A hydroxyl's O at interstitial H (charge -1; with two electrons trapped on metals) in amorphous In-Zn-O with In:Zn = 1:1 was studied in HSE06 ΔSCF on r²SCAN geometries (remark: a learned potential made the glass; most sites may ionize in a larger cell; some sites aren't minima in HSE06; most sites include a lasting rearrangement of the glass; most sites are probably less stable than at charge +1), where its scatter (1σ) of the core-level O 1s binding-energy shift (over 30 sites) equals 0.46 eV.